Calculated properties

crystal	space group	case	theory	remark	calculated band gap [eV]
InAl$_{4}$PSb$_{4}$	#160	-	r2SCAN	doubtful: the gap is so narrow that the bands may be crossed or inverted	0.12
CaZrBi$_{2}$	#166	-2.4% uniaxial strain along [1-100]	r2SCAN-L	-	0.00
LuGaCO	#166	-	optB88-vdW	-	0.90
Ta2BeNb3	R-3m	-	PBEsol+DMFT	-	0.00
γ-H$_{4}$NBr	#129	+0.75% uniaxial strain along [100]	HSE06+D3	-	5.65
Zn4S2SeTe	I-42m	-	LDA	-	1.28
CaPd2P4	I4/mmm	-	BEEF-vdW	-	0.00
Hf$_{3}$TaCN$_{3}$	#25	-	HSE06	-	0.00